Computed values

According to GGA-PBEsol, the (010) surface of Cd4HgS4Te (space group Cm) (8.4 Å film) has an ionization potential (IP) of 5.69 eV.
At the GGA-PBEsol level, Mg3Rh3In (space group R-3m) shows an electronic DOS in a window of about ±0.4 eV centered on the Fermi energy of 0.304 states/eV per atom.
According to HSE, CuPN₂ (space group I4̄2d, No. 122) has a computed largest spacing between adjacent energy levels near the Fermi level of 3.295 eV and a computed highest occupied to lowest unoccupied eigenvalue gap of 3.295 eV.
According to r2SCAN+D3(BJ), HfPt₃Se₈ (space group P3̄m1, No. 164) has an electronic DOS in a window of about ±0.4 eV centered on the Fermi energy of 0.142 states/eV per atom.
At the GGA-PBEsol level, LaPd₄Ga (space group Cmmm, No. 65) shows an electronic DOS in a window of about ±0.4 eV centered on the Fermi energy of 0.348 states/eV per atom.
According to GGA-PBEsol, Pb₄CdS₂Te₃ (space group Cm, No. 8) has a volume of 29.3 Å3/atom.
At the r2SCAN+rVV10 level, the (11-20) surface of PbRu2O6 (space group P-31m) (10.5 Å film) shows a surface energy of 0.91 J m⁻².
According to rVV10, a neutral Pt vacancy (next to 2 S, 2 Se and 2 Te) in Pt5S4Se3Te3 (space group P1) (30-atom cell, from the pure elements) (remark: doubtful: the cell, or its vacuum, may be too small for this result) has an E_f of 1.81 eV.
At the DFT-LDA level, a neutral Sb vacancy (site 1 of 2) in Ga7P2As3Sb2 (space group P1) (28-atom cell) shows a computed highest occupied to lowest unoccupied eigenvalue gap of 0.000 eV.
According to rMS-RPBEl, ScAl4As3Se3 (space group Pmm2) (remark: doubtful) has a directional harmonic mean hole mass ⟨1/m_h*⟩⁻¹ of 1.100 mₑ.
According to HSE, a neutral carbon vacancy (site 1 of 2) in NaC₂O₂ (space group P2₁/c, No. 14) (40-atom cell) has a computed largest spacing between adjacent energy levels near the Fermi level of 2.830 eV and a computed highest occupied to lowest unoccupied eigenvalue gap of 2.830 eV.
At the GGA-PBEsol level, a neutral strontium vacancy (13-fold site) in Sr₂Au₃Bi (space group Fmmm, No. 69) (36-atom cell) shows an electronic DOS in a window of about ±0.4 eV centered on the Fermi energy of 0.308 states/eV per atom.
According to SG4, the (100) surface of WPd₈ (space group I4/mmm, No. 139) (8.2 Å film) has a computed bandgap energy of 0.00 eV.
According to r2SCAN+SOC, a bismuth-for-germanium substitution (next to 4 Ge, 1 Nb, 5 Si and 4 Ti) in Ti₃NbGe₅Si₃ (space group P2, No. 3) (1 in 15) has an electronic DOS in a window of about ±0.4 eV centered on the Fermi energy of 0.313 states/eV per atom.
At the r2SCAN+rVV10 level, a phosphorus-for-oxygen substitution (site 3 of 4) in h-YInO₃ (1 in 18) shows an energy of substitution of 7.41 eV.
At the GGA-PBEsol level, a neutral Sb-on-In antisite (site 3 of 6) in In6P2As3Sb (space group P3m1) (36-atom cell, from the pure elements) (remark: doubtful) shows an E_f of 0.10 eV.